At the PBEsol level, vacancy-mediated vanadium diffusion on the Ni sublattice in Ni in Fm$\bar{3}$m (path: the lowest for long-range travel) (remark: the same calculation in RPBE missed its lab check) shows a lowest principal value of the elastic dipole difference, saddle point minus orientation-averaged ground state (positive = expansive) of -1.1 eV, an intermediate principal value of the saddle-point elastic dipole tensor relative to the orientation-averaged ground state (positive = expansive) of 0.0 eV and a largest principal value of the saddle-point elastic dipole tensor relative to the orientationally averaged ground-state dipole tensor (positive for lattice expansion) of 8.4 eV.